Calculated properties

Task: estimate the r2SCAN result for NbPdAl in Cmcm, no. 63.
Answer: average Bader volume of Nb 15.8 Å³, average Bader volume of Pd 21.8 Å³ and average Bader volume of Al 9.1 Å³

Task: estimate the r2SCAN result for Nb3BAs in Cmcm, no. 63.
Answer: average Bader volume of Nb 14.7 Å³, average Bader volume of B 12.1 Å³ and average Bader volume of As 19.8 Å³

Task: estimate the r2SCAN result for Ba3CdRuO6 in R-3c, no. 167.
Answer: average Bader volume of Ba 23.0 Å³, average Bader volume of Cd 16.5 Å³, average Bader volume of Ru 10.6 Å³ and average Bader volume of O 13.5 Å³

Task: estimate the r2SCAN result for CaY3Co in C2/m, no. 12.
Answer: average Bader volume of Ca 22.2 Å³, average Bader volume of Y 33.0 Å³ and average Bader volume of Co 30.7 Å³

Q: What does r2SCAN give for Ba2Pt6AlGe in C2/m, no. 12?
A: The average Bader volume of Ba is 25.2 Å³, the average Bader volume of Pt is 24.5 Å³, the average Bader volume of Al is 6.6 Å³ and the average Bader volume of Ge is 15.1 Å³.

Q: What does r2SCAN give for YSc2Ga9 in P4/mmm?
A: The average Bader volume of Y is 14.9 Å³, the average Bader volume of Sc is 11.3 Å³ and the average Bader volume of Ga is 19.4 Å³.

Q: What does r2SCAN give for YZnGa in P-6m2?
A: The average Bader volume of Y is 16.4 Å³, the average Bader volume of Zn is 20.5 Å³ and the average Bader volume of Ga is 23.3 Å³.

Task: estimate the r²SCAN+rVV10 result for C6H6CuN2O4 in C2/c.
Answer: average Bader volume of Cu 9.3 Å³, average Bader volume of C 8.9 Å³, average Bader volume of O 15.5 Å³, average Bader volume of N 13.5 Å³ and average Bader volume of H 5.1 Å³

Task: estimate the r2SCAN result for ThP2O7 in Pa-3.
Answer: average Bader volume of Th 18.7 Å³, average Bader volume of P 2.8 Å³ and average Bader volume of O 18.7 Å³

Task: estimate the r2SCAN result for SrAu3 in Pnma, no. 62.
Answer: average Bader volume of Sr 18.7 Å³ and average Bader volume of Au 24.4 Å³

Q: What does r²SCAN+rVV10 give for AuBi2 in Fm-3m, no. 225?
A: The average Bader volume of Au is 25.6 Å³ and the average Bader volume of Bi is 29.8 Å³.

Q: What does r2SCAN give for Ca2Ag3Ga4Al in P-4m2, no. 115?
A: The average Bader volume of Ca is 14.7 Å³, the average Bader volume of Ag is 24.3 Å³, the average Bader volume of Ga is 21.6 Å³ and the average Bader volume of Al is 13.6 Å³.

Task: estimate the r2SCAN result for Zr3AlC2 MAX phase in P6_3/mmc, no. 194.
Answer: average Bader volume of Zr 13.5 Å³, average Bader volume of Al 26.4 Å³ and average Bader volume of C 14.6 Å³

Task: estimate the r2SCAN result for Nb12Pd3In in Pmmm, no. 47.
Answer: average Bader volume of Nb 16.7 Å³, average Bader volume of Pd 20.7 Å³ and average Bader volume of In 20.3 Å³

Q: What does r2SCAN give for Nb3Mn4B7 in Cmcm?
A: The average Bader volume of Nb is 11.9 Å³, the average Bader volume of Mn is 9.7 Å³ and the average Bader volume of B is 8.6 Å³.

Task: estimate the r2SCAN result for alpha-ThSi2-type ytterbium disilicide.
Answer: average Bader volume of Yb 15.8 Å³ and average Bader volume of Si 20.3 Å³